Computed values

When In substituting for Ag (site 1 of 3) in Ba2Ag4Ga3Al [C222] (1 in 12) is calculated with r2SCAN (remark: doubtful: it includes the strain energy of another functional's geometry), the substitution energy E_sub is -0.7 eV.

We ran HSE06 on a Se-on-Br substitution in TiTlCs2Br6 [I4/mmm] (1 of 18 replaced) and found that its substitution energy E_sub is 1.4 eV.

When Ge substituting for In (site 1 of 2) in Pd12In3Sn [P4/mmm] (1 in 6) is calculated with r2SCAN+D3(BJ)-ATM, the substitution energy E_sub is 0.6 eV.

When an Ag-on-Pd substitution in Al5PdY [P4/mmm] (1 of 4 replaced) is calculated with r2SCAN, the substitution energy E_sub is 2.5 eV.

We ran PBEsol on a W-on-Cr substitution in CrPO5 [Cc] (1 of 4 replaced) and found that its substitution energy E_sub is -1.7 eV.

When Pt substituting for Pd in Pd2AgZn [Fm-3m] (1 in 16) is calculated with PBEsol, the substitution energy E_sub is 0.2 eV.

When a Mn-on-Pd substitution (10-fold site) in a sheet of SnPd5Se2 (1 of 20 replaced) is calculated with PBEsol (remark: doubtful), the substitution energy E_sub is 0.2 eV.

We ran PBEsol on Cu substituting for Sn in rock-salt SnSe [Fm-3m] (1 in 16) and found that its substitution energy E_sub is 1.2 eV.